Computed values

formula	symmetry	case	theory	remark	result
MgBe<sub>2</sub>H<sub>6</sub>	No. 72	-	DFT-r2SCAN	-	modulus of elasticity in shear 10 GPa; modulus of elasticity in tension 26 GPa
VSiAs	No. 129	-	DFT-r2SCAN	-	computed band gap E<sub>g</sub> 0.00 eV
ZnSnBi<sub>2</sub>	No. 122	-	r²SCAN+rVV10	-	volume 34.1 Å^3/atom
Ba<sub>2</sub>SnO<sub>3</sub>	No. 14	-	DFT-HSE06	-	computed E<sub>g</sub>^dir 3.10 eV; computed band gap including spin-orbit coupling 3.10 eV
BaPt<sub>5</sub>	No. 191	(30-31) surface	DFT-r2SCAN	-	electron work function 4.18 eV
TeO2	P41212	(104) surface, another cut	r²SCAN+rVV10	perhaps lowered by a distortion	specific surface energy 0.66 J m⁻²
Mg2Zr3N5	C2/m	(010) surface	DFT-r2SCAN	-	electron work function 2.34 eV
Na<sub>2</sub>BiNbO<sub>6</sub>	No. 146	(01-12) surface	DFT-r2SCAN	may be polar	specific surface energy 0.95 J m⁻²
MgZn<sub>3</sub>TeS<sub>3</sub>	No. 156	-	r²SCAN+rVV10	-	total magnetic moment per atom 0.00 Bohr magnetons per atom
BaPt3Al2	P6/mmm	neutral Pt vacancy	r²SCAN with the RPA's correction	-	V_Pt formation energy (RPA-corrected) 2.38 eV
TlBa<sub>4</sub>InTa<sub>2</sub>O<sub>12</sub>	No. 88	(100) surface	DFT-r2SCAN	-	specific surface energy 1.12 J m⁻²
SrTh<sub>13</sub>RuS<sub>13</sub>	No. 123	-	DFT-r2SCAN	-	ΔE<sub>f</sub> -1.94 eV/atom
MgTa2N4	Cmcm	(001) surface	DFT-r2SCAN	-	specific surface energy 1.47 J m⁻²
Ir4BeB2P	I4/mcm	(112) surface	DFT-PBEsol	-	electron work function 5.10 eV
Ti3B8O6N8	P21	(001) surface	DFT-r2SCAN	-	specific surface energy 0.06 J m⁻²
FeCo<sub>2</sub>Si<sub>3</sub>	No. 62	(001) surface	DFT-r2SCAN	-	specific surface energy 2.45 J m⁻²
Co<sub>4</sub>VN<sub>5</sub>	No. 82	-	DFT-r2SCAN	-	total magnetic moment per atom 0.00 Bohr magnetons per atom
K<sub>2</sub>HgSe	No. 225	neutral missing Se atom (v<sub>Se</sub>)	r²SCAN+rVV10	-	vacancy-induced change in total magnetic moment 0.00 Bohr magnetons
Y<sub>6</sub>MoH<sub>6</sub>O<sub>6</sub>	No. 148	-	r²SCAN+rVV10, without spin-orbit coupling, averaged at 300 K, over all directions	-	direction-averaged hole mass 5.47 mₑ
CdZn2I5	C2/m	-	r²SCAN+rVV10	-	bulk modulus B 14 GPa
ZnGa<sub>2</sub>TeSe<sub>3</sub>	No. 1	(011) surface	r²SCAN+rVV10	-	specific surface energy 0.58 J m⁻²
ReSi<sub>3</sub>P<sub>3</sub>	No. 6	-	DFT-r2SCAN	-	total magnetic moment per atom 0.00 Bohr magnetons per atom
Co<sub>12</sub>Zn<sub>3</sub>InN<sub>3</sub>	No. 166	-	DFT-r2SCAN	-	site magnetic moment (max.) 1.52 Bohr magnetons; J<sub>s</sub> 0.82 T; magnitude of the spin polarisation P at the Fermi energy 54 %; energy gain of the FM state over the most stable alternative spin configuration 19 meV per magnetic atom
Ta<sub>3</sub>Ru<sub>8</sub>Al<sub>5</sub>	No. 221	-	DFT-r2SCAN	-	ΔE<sub>f</sub> -0.81 eV/atom